Computed values

a photodiode's simulation (drift-diffusion from r²SCAN+rVV10 and HSE06, with an input set by hand) run on BaGe2PN5 in No. 19, wavelength: 248, thickness: 2000, diameter: 50, bias: 3, gap: HSE06, bands: semilocal, shift: 0.44 (remark: with an input set by hand) finished: photodetector bandwidth = 1.18 GHz, quantum efficiency η at λ = 248 nm = 33 %, bandwidth-efficiency product = 0.39 GHz, saturation photocurrent density = 288.0 A/cm²
r2SCAN run on BeH2 (beryllium dihydride) in No. 64 finished: formation enthalpy = -0.07 eV per atom [experiment: BeH2 (phase not stated): formation enthalpy -4.55 kcal/mol (298 K)]
Boltzmann equation in r²SCAN run on cerium tantalum niobium sulfide (Ce2Ta3Nb3S12) in No. 189, temperature: 300 (remark: without scattering by spins) finished: directionally averaged lattice thermal conductivity κL at 300 K from the r2SCAN phonon BTE = 10.35 W/m-K, κ_lat along the lowest-conductivity axis (T = 300 K, r²SCAN) = 3.51 W/m-K, maximum-to-minimum directional phonon thermal conductivity ratio at 300 K from the r²SCAN functional = 3.9
r²SCAN+rVV10 run on praseodymium bismuth palladium telluride (Pr4BiPdTe3) in No. 160 finished: ωp,mid/ωp,max (principal values) = 1, solar absorptance of a flat surface = 56 %, luminous transmittance in daylight (10 nm film) = 53 %, plasmonic figure of merit −ε′/ε″ at 633 nm = 0.00, reflectivity at 633 nm = 24 %, polarised reflectance contrast ΔR at 633 nm = 1 points
HSE06 run on TlBaVO4 in Pnma finished: calculated direct gap Eg^dir = 4.90 eV, calculated electronic band gap Eg with SOC included = 4.54 eV
r²SCAN with the gap of HSE06, with independent particles run on ordered Hf0.5Ti0.5O2 in No. 13 finished: extinction coefficient k of the film at 365 nm = 0.00, thin-film refractive index (n) at λ = 365 nm = 2.37
r²SCAN+rVV10 run on KNaMg2H2F4(1 0 0) slab in No. 71, alternative termination finished: γ_surf = 1.16 J m⁻²
r²SCAN+U run on LiFe2GaRh2O8 in No. 19 finished: phonon mean free path at 50% cumulative lattice thermal conductivity at 300 K (BTE, r2SCAN+U) = 201.9 nm, r2SCAN+U BTE 4ph share of heat-carrying phonon scattering at T = 300 K = 2.9 %, ratio of polycrystalline (50 nm grains) to single-crystal lattice thermal conductivity at 300 K in r2SCAN+U = 25 %
r2SCAN run on mercury arsenide (HgAs4) in No. 19 finished: shear elastic modulus = 15 GPa, modulus of elasticity = 39 GPa
HSE06 run on scandium molybdenum oxide (Sc6MoO12) in No. 148 finished: calculated direct gap Eg^dir = 3.93 eV
anisotropic Eliashberg theory in r²SCAN run on Zr-Al compound Zr5Al3 in No. 164, spin-orbit: if heavy finished: anisotropic Migdal–Eliashberg critical temperature Tc (r²SCAN, SOC-corrected where applicable) = 1.8 K
r2SCAN run on Sr2La in P4/nmm, (103) surface finished: γ_surf = 0.47 J m⁻²
PBEsol run on Ti-Pt compound Ti5Pt3 in No. 193 finished: volume per atom = 16.0 Å3/atom
r²SCAN, with HSE06's ε∞ run on Cu(BF4)F in No. 14 finished: εs = 4.0
a thermal average over PBEsol's bands (fitted to HSE06's, with spin-orbit coupling) run on SbAs (antimony arsenide) in No. 198, carriers: electrons finished: m*_cond (electrons, HSE06 bands) = 0.252 m_0
r2SCAN run on ordered HfTe0.75Se1.25 in No. 156 finished: formation enthalpy = -1.35 eV per atom
r²SCAN+rVV10 run on Sb2O2ClF in P-1 finished: volume per atom = 18.8 Å3/atom
a photodiode's simulation (drift-diffusion, with HSE06's gap and AMSET on r²SCAN's bands) run on PdPS (palladium phosphide sulfide) in No. 60 finished: photodetector bandwidth = 3.64 GHz, bandwidth-efficiency product = 0.62 GHz, saturation photocurrent density = 899.7 A/cm², quantum efficiency η at λ = 630 nm = 17 %
r²SCAN+rVV10 run on Cs4Cd2GeSiTe8 in Pca21 finished: ρ_calc = 4.94 g/cm³, energy relative to competing phases = 27 meV/atom, atomisation energy per atom = 2.91 eV per atom
r2SCAN run on Lu2Si2O7 in C2/m, (20-1) surface finished: γ_surf = 1.30 J m⁻²
r2SCAN run on silver ruthenium oxide (AgRuO4) in No. 88 finished: formation enthalpy = -0.66 eV per atom
PBEsol run on titanium molybdenum nitride (TiMoN2) in No. 59 finished: K0 = 338 GPa
r2SCAN run on hafnium zirconium carbide (Hf11Zr4C8) in No. 156 finished: transport spin polarization (negative if minority spins dominate) = 10 %, minimum plasma frequency over all directions = 0.40 eV, largest principal value of the plasma frequency tensor = 3.03 eV, resistivity–mean free path product = 27.3 10⁻¹⁶ Ω m², product of bulk resistivity and mean free path along the most favourable axis = 18.4 10⁻¹⁶ Ω m², product of bulk resistivity and mean free path along the least favourable axis = 747.5 10⁻¹⁶ Ω m²
r2SCAN run on thallium strontium lanthanum oxide (TlSr2LaO4) in No. 123 finished: calculated E_gap = 0.00 eV